At the PBEsol level, Lu6In2S7O5 (P1) (remark: doubtful: the cell and its end members may not have kept one structure) shows an excess enthalpy over a mechanical mixture of R-3 Lu3InO6 and R-3 Lu3InS6 of 108.0 meV per atom.